Simulation summary

[DFT (r2SCAN)] cubic LiSbTe2 (space group Fd-3m, No. 227): density = 5.57 g/cm³, energy above competing phases = 26 meV/atom, cohesive energy = 2.67 eV/atom
[r2SCAN+rVV10] tetragonal CdAl2SnSb4 (space group I-42m, No. 121): density = 5.07 g/cm³, energy above competing phases = 9 meV/atom, cohesive energy = 3.07 eV/atom
[DFT (r2SCAN)] rhombohedral Y2Rh4TlPb (space group R-3m, No. 166): density = 11.20 g/cm³, energy above competing phases = 11 meV/atom, cohesive energy = 4.95 eV/atom, states at Fermi level = 0.63 per eV per atom
[DFT (r2SCAN)] Hg2HfF6 (space group R3m): density = 5.98 g/cm³, energy above competing phases = 139 meV/atom, cohesive energy = 4.12 eV/atom
[r2SCAN+rVV10] Bi2Se3 (space group C2/m): density = 7.05 g/cm³, cohesive energy = 3.06 eV/atom; vs measured: Bi2Se3 (R-3m): density 7.66 g/cm³, cohesive energy 2.62 eV per atom (heats of formation)
[r2SCAN+rVV10] monoclinic Zr(CN2)2 (space group C2/c, No. 15): density = 2.69 g/cm³, cohesive energy = 6.38 eV/atom
[DFT (r2SCAN)] rhombohedral Li2MgSi (space group R-3m, No. 166): density = 1.64 g/cm³, energy above competing phases = 130 meV/atom, cohesive energy = 2.53 eV/atom, states at Fermi level = 0.20 per eV per atom
[DFT (r2SCAN)] cubic PdIn2 (space group Fm-3m, No. 225): density = 8.54 g/cm³, energy above competing phases = 9 meV/atom, cohesive energy = 3.45 eV/atom, states at Fermi level = 0.37 per eV per atom
[r2SCAN+rVV10] monoclinic K3BP2 (space group C2/c, No. 15): density = 1.86 g/cm³, energy above competing phases = -90 meV/atom, cohesive energy = 3.24 eV/atom; vs measured: K3BP2 (monoclinic): density 1.802 g/cm³ (single crystal, X-ray density)
[r2SCAN+D4] tetragonal LiLaOI2 (space group P4/nmm, No. 129): density = 4.91 g/cm³, energy above competing phases = 41 meV/atom
[DFT (r2SCAN)] orthorhombic LaIr (space group Pnma, No. 62): density = 11.45 g/cm³, cohesive energy = 6.25 eV/atom, states at Fermi level = 0.29 per eV per atom
[r2SCAN+rVV10] RbH2I2Br (space group Imm2): density = 3.22 g/cm³, cohesive energy = 2.25 eV/atom
[DFT (r2SCAN)] Lu2O3 (space group R-3c): density = 9.72 g/cm³, energy above competing phases = 44 meV/atom, cohesive energy = 7.25 eV/atom; vs measured: Lu2O3 (Ia-3): density 9423 kg/m³, or 9.423 g/cm³
[DFT (r2SCAN)] trigonal Ti2PH2 (space group P-3m1, No. 164): density = 4.04 g/cm³, energy above competing phases = 65 meV/atom, cohesive energy = 4.27 eV/atom, states at Fermi level = 0.44 per eV per atom
[vdW-DF-cx] tetragonal BaCaSnS4 (space group I-4, No. 82): density = 3.63 g/cm³
[r2SCAN+rVV10] Cs2Zr3O7 (space group P-1): density = 4.83 g/cm³, energy above competing phases = 43 meV/atom, cohesive energy = 6.51 eV/atom
[rev-vdW-DF2] monoclinic InGa2Se3 (space group C2/m, No. 12): density = 5.08 g/cm³, energy above competing phases = 11 meV/atom
[DFT (r2SCAN)] tetragonal CaMgAs (space group P4/nmm, No. 129): density = 3.35 g/cm³, cohesive energy = 3.05 eV/atom, states at Fermi level = 0.315 per eV per atom
[r2SCAN+rVV10] PdPt2S6 (space group P-3m1): density = 6.87 g/cm³, energy above competing phases = 32 meV/atom, cohesive energy = 4.28 eV/atom
[DFT-PBEsol] Hg2GeSe (space group P-3m1): density = 9.62 g/cm³, states at Fermi level = 0.22 per eV per atom
[DFT (r2SCAN)] γ′-V2O5, spin-paired calculation: density = 3.13 g/cm³, cohesive energy = 5.82 eV/atom; vs measured: V2O5 (Pmmn): cohesive energy 5.6292 eV per atom (0 K); V2O5 (orthorhombic, Pmmn): density 3.35 g/cm³ (theoretical density)
[r2SCAN+rVV10] K2SnO2 (space group Pbcn): density = 3.55 g/cm³, cohesive energy = 3.79 eV/atom
[r2SCAN+rVV10] monoclinic Na4SnO3 (space group Cc, No. 9): density = 3.30 g/cm³, energy above competing phases = -23 meV/atom, cohesive energy = 3.63 eV/atom
[DFT (r2SCAN)] SrAuBi (space group P63mc): density = 9.13 g/cm³, cohesive energy = 3.35 eV/atom, states at Fermi level = 0.04 per eV per atom
[DFT (r2SCAN)] orthorhombic CsGaH4 (space group Imm2, No. 44): density = 2.76 g/cm³, energy above competing phases = 27 meV/atom, cohesive energy = 2.40 eV/atom
[r2SCAN+rVV10] tetragonal BaPt2Cd2 (space group I4/mmm, No. 139): density = 10.68 g/cm³, energy above competing phases = 10 meV/atom, cohesive energy = 4.02 eV/atom, states at Fermi level = 0.367 per eV per atom
[DFT (r2SCAN)] tetragonal CaLaNiH5 (space group I4mm, No. 107): density = 4.57 g/cm³, cohesive energy = 3.36 eV/atom, states at Fermi level = 0.106 per eV per atom
[DFT-PBEsol] tetragonal Pd5HgSe (space group P4/mmm, No. 123): density = 11.96 g/cm³, states at Fermi level = 0.29 per eV per atom
[r2SCAN+rVV10] monoclinic K2CuBAs2 (space group C2/m, No. 12): density = 3.11 g/cm³, energy above competing phases = 282 meV/atom, cohesive energy = 3.20 eV/atom
[DFT (r2SCAN)] orthorhombic CaMnAs2 (space group Imm2, No. 44): density = 4.78 g/cm³, energy above competing phases = 5 meV/atom, cohesive energy = 3.66 eV/atom
[DFT (r2SCAN)] hexagonal TiMoP2 (space group P-6m2, No. 187): density = 5.78 g/cm³, energy above competing phases = 60 meV/atom, cohesive energy = 5.22 eV/atom, states at Fermi level = 0.16 per eV per atom
[r2SCAN+rVV10] tetragonal Cs2SrBr4 (space group I-42d, No. 122): density = 4.29 g/cm³, energy above competing phases = 60 meV/atom, cohesive energy = 3.52 eV/atom